aqueous reaction Si(NHSiH₃)₂(NH₂)-NH₂ + HF + H₃O⁺ (Si–N cleavage, silicon nitride cluster model), 3 further explicit waters, etchant at 1 mol/L, its parts already together, associative path
functional: LC-ωPBE-D3(BJ)/SMD//B3LYP-D4
remark: this method missed its lab check; in ωB97M-V/SMD it lies below a neighboring minimum, so is no barrier from that side
G_rel of the 2nd TS (2 H transfers, T = 25 °C, zero at isolated reactants): -61.8 kJ/mol